Computed values

C3H6N2O4 (space group P21/c) by r2SCAN+rVV10 => nitrogen 2p occupation number per atom 2.8, occupied N 2p band center relative to the valence band maximum -6.05 eV
C8H9NO2S (space group No. 2) by r2SCAN+rVV10 => compression modulus 18 GPa